Simulation summary

[HSE06] TlLaGeSe4 in Pbca, aluminum-on-germanium substitution (Al_Ge) (remark: further charges may be stable): E(+/-) - E_VBM = 0.20 eV, E_CBM - E(+/-) = 1.79 eV
[HSE06] Ag2MgSnS4 in I-4, strontium-on-silver substitution (Sr_Ag), 2c site (0, 0.5, 0.25): E(+/0) - E_VBM = 1.89 eV, E_CBM - E(+/0) = 0.04 eV